Nb3Ga2 in P4/mbm
functional: DFT (PBE)
shear modulus: 98 GPa
Young's modulus E: 246 GPa